Calculations on the (10-10) surface of BaPdO3 in P63mc (9.8 Å film) with HISS yield a CBM depth below vacuum of 1.56 eV.
With DFT (LDA), we obtain for the (100) surface of MnFe2Ni3 in P4/nmm (3.5 Å film) a WF of 4.54 eV.
With r²SCAN+D4, we obtain for Ag9SrZn3 in C2/m an electronic density of states near the Fermi level (within about 0.4 eV) of 0.319 states/eV per atom.
With hybrid DFT (HSE06), we obtain for Si on the In site (Si_{In}) in AlIn2N6Sc3 in P2/m (1-in-4 replacement) a calculated largest energy gap near the Fermi level of 1.622 eV and a calculated HOMO-LUMO gap of 0.000 eV.
With hybrid DFT (HSE06), we obtain for a neutral Ga-on-In antisite defect (Ga_{In}) in BGa4InP6 in P3m1 (48-atom supercell) a calculated largest energy gap near the Fermi level of 1.120 eV and a calculated HOMO-LUMO gap of 1.120 eV.
With rVV10, we obtain for a sheet of ScBr3 in R-3 (2 layers) an IP of 7.23 eV.
With DFT-PBEsol, we obtain for NiO3Tl in Pnma a net magnetic moment μ of 0.01 μB/atom.
With DFT-PBEsol, we obtain for a neutral Sn-site vacancy (V_{Sn}) (site 1 of 4) in La2MgSn9 in P4/mmm (24-atom supercell) (remark: doubtful) an electronic density of states near the Fermi level (within about 0.4 eV) of 0.565 states/eV per atom.
Calculations on Mo on the Ni site (Mo_{Ni}) in trirutile-type NiO6Ta2 (1-in-4 replacement) with AM05 yield a net μ_spin per cell of 7.908 μB and a maximum local spin moment of 2.124 μB.
With DFT-PBEsol, we obtain for a neutral Ga-on-P antisite defect (Ga_{P}) (site 2 of 2) in Ga2NP in Cm (supercell size: 32 atoms, reference: pure elements) (remark: doubtful) a defect formation enthalpy ΔHf of 2.00 eV.
Calculations on Mn on the Ta site (Mn_{Ta}) in M'-O4TaY (1-in-4 replacement) with DFT (r2SCAN) yield a calculated HOMO-LUMO gap of 0.819 eV.
Calculations on PSU in P4/nmm with PBEsol+D3(BJ)-ATM yield an electronic density of states near the Fermi level (within about 0.4 eV) of 1.578 states/eV per atom, a spin polarisation in the vicinity of the Fermi level of 59.10 % and a maximum local spin moment of 1.619 μB. Experiment gives PSU (P4/nmm) an ordered moment of 1.6 μB (ZrSiS type, for U).